Calculated properties

crystal; space group; system; theory; remark; result
perovskite CaTiO3 with 1 La and 1 Li both substituting for Ca per 8 formula units; -; Pm-symmetry configuration, lowest in energy of those found, stress σ = 0; r2SCAN+rVV10; not checked against measurements; "effective coordination number of La 8.1; largest displacement of La from its ideal site 0.24 Å; mean bond length of Li 2.088 Å; shortest bond of Li 2.059 Å; effective coordination number of Li 3.9; largest displacement of Li from its ideal site 0.61 Å"
unfunctionalized TiC(100); -; ordered monolayer of the thiol C8H18S (R-SH → RS* + ½ H2, R = octyl), Γ = 5.36 molecules nm⁻², 1/cell; optB88-vdW on rev-vdW-DF2 geometries; "not checked against measurements; noisy by about 0.05 eV"; work function of the uncoated surface 4.69 eV
surface reaction ScBr2* + H* → ScBr* + HBr* on ScSi(010) (setting c < a < b) with a mixed Sc/Si surface termination; -; -; RPBE//rev-vdW-DF2; "no saddle, and the path may rise further; the top lies below the separated reactants or products"; energy of the proposed path's top above the separately adsorbed reactants 3.04 eV
WCl6 adsorbed on Si-terminated tetragonal WSi2(112) precovered with 4.8 I per nm²; -; 1.24 nm² cell; optB88-vdW//rev-vdW-DF2; "the same calculation in rev-vdW-DF2 missed its lab check on clean surfaces; the layer rearranges into a higher form than its reference, and a lower one may exist"; adsorption energy (negative if bound) -0.63 eV
clean rutile TiO2 (110) surface; -; ordered monolayer of the amine C4H11N (R-NH2 → RNH2*, R = butyl), Γ = 2.61 molecules nm⁻², 1/cell; r2SCAN+rVV10 on rev-vdW-DF2 geometries; "not checked against measurements; sensitive to the slab's thickness"; reaction energy per molecule (from the uncoated surface and the gas, negative if favourable) -1.79 eV
a 5-layer stack of H-MoTe2 in AbA BcB AbA CaC AbA stacking; -; sites lettered from the bottom, anions in capitals; HSE06 on r2SCAN+rVV10 geometries; not checked against measurements; "conduction band minimum relative to the vacuum above (at 0.60 of the way from Γ to K) -3.808 eV; share of the conduction band minimum on layer 1 from the bottom 4 %; share of the conduction band minimum on layer 2 from the bottom 12 %; share of the conduction band minimum on layer 3 from the bottom 30 %; share of the conduction band minimum on layer 4 from the bottom 41 %; share of the conduction band minimum on layer 5 from the bottom 13 %"
gaseous Rh(Me-amd)(CO); -; name: carbonyl(N,N'-dimethylacetamidinato)rhodium; binary-encounter-Bethe (BEB) theory on G0W0 levels//ωB97X-D3(BJ); not checked against measurements; "electron-impact ionization rate coefficient (Maxwellian electrons, kT = 2 eV) 1.7e-15 m³/s; electron-impact ionization rate coefficient (Maxwellian electrons, kT = 3 eV) 9.3e-15 m³/s; electron-impact ionization rate coefficient (Maxwellian electrons, kT = 5 eV) 4.6e-14 m³/s; electron-impact ionization rate coefficient (Maxwellian electrons, kT = 10 eV) 2e-13 m³/s"
monoclinic ZrO2 (001) surface without adsorbates; -; "etch step *ZrBr + HBr(g) → *ZrBr-Br + H (on 1 O), where Br is shared with Zr (HBr splitting its H-Br bond; once the site has reacted with 1 HBr), 1.07 nm² slab model"; r2SCAN+rVV10; "not checked against measurements; the surface is metastable, as it has a lower form"; "adsorption energy before reaction (negative if bound) -0.51 eV; reaction energy (from the separated reactants to the product) -1.36 eV"
TiN; Fm-3m; N adatom on the (100) surface, unreconstructed, with the step along [010], on the vicinal (501) surface with terraces 10.5 Å wide, one N per 8.4 Å of step, with N at the step, bonded to 1 N of the step's edge, 1 Ti of the step's edge and 1 Ti of the terrace; PBEsol; "not checked against measurements; on a coarse k-mesh; may be a saddle"; energy above its best site at the step 0.91 eV
SiO2 on the polar faces of 4H-SiC; -; "added C atom (bonded to 1 C at 1.31 Å and 2 Si at 1.83 to 1.84 Å; 6.8 Å into the 4H-SiC from the interface at the Si face (0001) of 4H-SiC) at interstitial C (charge +1; spin moment 1 μB; 6.8 Å into the 4H-SiC from the interface at the Si face (0001) of 4H-SiC) in a stack"; HSE06; one small model of the interface; intrinsic-atomic-orbital (IAO) charge of C (ground state) -0.44 e
unpassivated Co(0001) surface; -; reaction NH3 → NH2* + H* (dissociative adsorption), lateral cell area of 0.84 nm²; transition-state theory on RPBE//r2SCAN+rVV10; r2SCAN+rVV10 missed its lab check on barriers; log10 of the rate constant of crossing the barrier in s⁻¹ (from the adsorbed state, 400 °C) 3.6
tetragonal (P42/nmc) Hf0.5Zr0.5O2 with Er on 6.25% of the cation sites and compensating vacancies on 1.56% of the O sites; -; clamped to the polar phase's (111) plane at -2% biaxial strain, in its own lowest orientation, one quasi-random Hf15Zr15Er2O63 cell; HSE06 on r2SCAN+rVV10 geometries; "the same calculation in r2SCAN+rVV10 missed its lab check; the tetragonal cell is distorted, and is tetragonal only on average"; energy relative to the polar Pca21 film -3.9 meV per formula unit
non-crystalline HfO2 bearing 6.7 surface OH groups per nm²; -; "reaction O-AlMeCl* + H2O → O-AlCl(OH)* + CH4 (co-reactant's ligand exchange; following O-H* + AlMe2Cl → O-AlMeCl* + CH4; the grafted Al is bonded to one O and one OH of the surface), lateral cell size 1.19 nm²"; HSE06-D3(BJ)//r2SCAN+rVV10; "not checked against measurements; one patch of a glass that a learned potential made"; "adsorption energy before reaction (negative if bound) -0.75 eV; reaction energy (from the separated reactants to the separated products) -1.65 eV; reaction energy (from the separated reactants to the adsorbed products, before desorption) -2.00 eV; desorption energy of the gaseous product 0.35 eV"
monoclinic P21/c Hf0.5Zr0.5O2 with 6.25% cation-site Tm doping and 1.56% of O sites vacant for charge compensation; -; cell and ions relaxed to zero stress, single Hf15Zr15Tm2O63 SQS cell; HSE06 on r2SCAN+rVV10 geometries; "not checked against measurements; 4f levels left out"; calculated band gap (counting any defect levels) 5.20 eV
Hf atom occupying an Cu site in amorphous Cu50Ta50; -; mean of the per-site values; RPBE on r2SCAN geometries; "not checked against measurements; a learned potential made the glass; only 1 site gave a value; sites were chosen for an easy hop of the host's atom"; "binding energy to a neighbouring Cu vacancy (positive if they attract) 0.10 eV; barrier to hop into a neighbouring Cu vacancy 0.48 eV"
sinoite (Si2N2O); -; substitutional Co on the Si site (Co_Si), charge +1, spin 3, about C1 symmetry, nucleus: N with 2 Si at 1.72 to 1.73 Å and 1 Co at 1.80 Å, 1.8 Å from the atom with the most spin; PBEsol on HSE06 geometries; not a gapped ground state in this method; "isotropic ¹⁴N hyperfine coupling a 4.60 MHz; axial ¹⁴N hyperfine coupling b (A∥ = a + 2b) 1.38 MHz; quadrupole coupling eQVzz/h of ¹⁴N -0.47 MHz; net spin on the atom (in its Voronoi cell) 0.448 electrons"
adsorbed Co monomer on Au(111) stretched biaxially by 1.5%; -; -; transition-state theory on PBEsol with r2SCAN+rVV10's prefactor; not checked against measurements; "rate per path of hopping in the easiest direction (25 °C) 3.9e+10 s⁻¹; rate per path of hopping in the easiest direction (100 °C) 9.3e+10 s⁻¹"
TiTaN2; I41/amd; interstitial O diffusion, on the way O takes a site of N and pushes that atom out, at the highest saddle for diffusion in three dimensions, O next to 2 Ti and 2 Ta and 2 N, host N displaced off the lattice sites; r2SCAN; the real crystal is probably full of vacancies, unlike this ideal one; "Bader charge of O -1.25 e; Bader volume of O 8.1 Å³"
Cr at the Σ3 (112)[1-10] symmetric tilt grain boundary in bcc Mo; -; one solute atom per 0.73 nm²; PBEsol; the same calculation in r2SCAN missed its lab check; segregation energy from a substitutional site in bulk Mo (negative if bound) (most stable site) -0.05 eV
IrSi; Pnma; Co migration by the vacancy mechanism, on Ir's site, paired with a vacancy of Ir, axes b < a < c; PBEsol on r2SCAN geometries; "not checked against measurements; activation energies built on it missed their lab check"; "migration barrier (along [010]) 2.88 eV; upper bound on the migration barrier (within the (100) plane) 3.09 eV; upper bound on the migration barrier (in all three dimensions) 3.29 eV; top of the highest hop in which the guest moves (above the lowest guest-vacancy pair) 2.79 eV"
amorphous Ta2O5; -; reaction Ta-O + HBr → Ta-Br + H-O of one molecule with one Ta-O bond, at the bond with the lowest transition state found; r2SCAN on r2SCAN+rVV10 geometries; "barely checked against measurements; a learned potential made the glass; probably about 0.2 eV too low, to judge by coupled cluster on molecules; the search is unsure in glasses with a metal; the molecule may have easier ways to react; the attacked bond doesn't fully break"; activation barrier (from the molecule's lowest state beside the bond) 0.23 eV
a-GaZnO (Ga:Zn = 1:1); -; "O atom (bonded to 2 Ga and 1 Zn; 2.96 Å from the defect) at an O vacancy (charge 0; the missing O was bonded to 2 Ga and 1 Zn; nearest metals Ga at 1.6 Å, Zn at 1.7 Å, Ga at 2.8 Å, Zn at 3.0 Å and Ga at 3.2 Å)"; HSE06 on r2SCAN geometries; "such values missed their lab check; a learned potential made the glass"; quadrupole coupling C_Q of ¹⁷O 5.12 MHz
wurtzite GaN; P63mc; P on N's site next to interstitial N, charge 0, spin 1/2, about Cs symmetry, nucleus: N with 4 Ga at 1.91 to 1.96 Å, 3.03 Å from the atom with the most spin, mean of 2 alike; HSE06; -; net p spin on the atom (in its PAW sphere) 0.015 electrons
noncrystalline SiO2 surface with 4.1 OH per 100 Å²; -; etch step (*O)3SiF + CF2(g) → (*O)2SiF-CF2-*O (CF2 inserting into the Si-O back bond), before the step the site Si has bonds of 1.58 (to F) and 1.60, 1.61 and 1.63 Å (to O), of which the 1.60 Å one breaks, 1.45 nm² slab cell; HSE06-D3(BJ)//r2SCAN+rVV10; "not checked against measurements; one patch of a glass that a learned potential made; one site of one small amorphous model; the reference surface relaxed to a lower form; the surface is metastable, as it has a lower form"; "adsorption energy before reaction (negative if bound) -0.13 eV; reaction energy (from the separated reactants to the product) -0.44 eV; reaction energy (from the separated reactants to the product, at the best site found) -1.59 eV"
AlAs; -; H interstitial (H_i), total spin moment of 0 μB in the +1 charge state and 1 μB in the 0 charge state; HSE06; "one charge is never the lowest (negative U); one vibration describes it poorly; such values missed their lab check"; "Huang Rhys factor (charge +1, from the geometry of charge 0) 58; effective phonon energy (charge +1, along the +1/0 configuration coordinate) 29 meV; effective phonon energy (charge 0, along the +1/0 configuration coordinate) 32 meV"
the aqueous equilibrium [Y(NH2OH)(H2O)7]³⁺ ⇌ [Y(NH2O)(H2O)6]²⁺ + H2O + H⁺; -; ligand, in any protonation state: hydroxylamine; ωB97M-V/SMD//B3LYP-D4 with 12 explicit outer waters plus a DLPNO-CCSD(T) correction found without them; "the same calculation in ωB97M-V/SMD missed its lab check; the method's mean absolute error on like measurements is 1.9 log units"; pKa at 25 °C 7.1
reaction Ru(EtCp)(dmpd)* → Ru(cyclo[C(CH2CH3)CCHCHCH])(dmpd)* + H* on Ru(10-15) precovered with 5.9 NH per nm²; -; 1.69 nm² cell, dmpd: 2,4-dimethylpentadienyl; harmonic transition-state theory on RPBE//rev-vdW-DF2; "the layer rearranges into a higher form than its reference, and a lower one may exist; the search may have missed a lower arrangement of the layer; may be too fast, as any rise to the separated fragments isn't counted"; log10 of the reaction probability per collision from the gas (300 °C, if the layer doesn't block it) -25.7
ordinary Si-N bond near the interface of Si4O5N2 with Si(001); -; 0.9 Å into the Si from interface 1, total charge 0, reaction: Si-N + H2O → Si-OH + H-N; HISS; "one path at one site in one model; the bonds that change differ from those named; not checked against measurements"; "forward barrier 3.98 eV; reverse barrier 2.54 eV; reaction energy (final less initial state) 1.43 eV"
(0001)-oriented α-Al2O3 with its surface hydroxylated to 15.3 bridging OH per nm²; -; "surface O atom (bonded to H and 2 Al, and to Al of the adsorbate; donating 2 H bonds to O; level with the adsorbate-free surface's top heavy atom) beside the adsorbed product of the step O-AlMe(OiPr)* + H2O2 → O-Al(OMe)(OiPr)* + H2O (earlier: AlMe2(OiPr) monomer binds at O-H and loses Me as CH4), coverage = 0.73/nm2"; r2SCAN ΔSCF on r2SCAN+rVV10 geometries; "its lab check passed, but had no case like this; the product may have lower forms"; "core-level O 1s binding energy (from the vacuum level of the adsorbate-free surface, calibrated to one measured line) 535.80 eV; core-level O 1s binding-energy shift (relative to the substrate's own line) 1.56 eV; initial-state part of the O 1s shift (relative to the substrate's own line) 0.93 eV; final-state (screening) part of the O 1s shift (relative to the substrate's own line) 0.63 eV"
CuCl2 in its bulk form; C2/m; etch reaction CuCl2(s) + H(Me2amd)(g) → CuCl(Me2amd)(g) + HCl(g) (Me2amd = N,N'-dimethylacetamidinate); HSE06-D3(BJ)//r2SCAN+rVV10; only r2SCAN+rVV10 has a lab check's verdict; overall reaction energy per atom removed 2.06 eV
orthorhombic antipolar Hf0.5Zr0.5O2 (space group No. 61, Pbca) containing germanium on 3.12% and cerium on 3.12% of its cation sites; -; cell and ions relaxed to zero stress, single Hf15Zr15GeCeO64 SQS cell; r2SCAN; not checked against measurements; "shortest edge of the pseudocubic cell 5.035 Å; middle edge of the pseudocubic cell 5.085 Å; longest edge of the pseudocubic cell 5.246 Å"
C; Fd-3m; Be–H defect pair (Be_C–H_i), charge 0, spin 1/2, about Cs symmetry, nucleus: H with 1 C at 1.10 Å and 1 Be at 1.25 Å, part of the defect, 1.65 Å from the atom with the most spin; HSE06; probably depends on the cell's size; "principal ¹H hyperfine value (smallest in size) 4.88 MHz; principal ¹H hyperfine value (middle in size) -39.9 MHz; principal ¹H hyperfine value (largest in size) -45.6 MHz"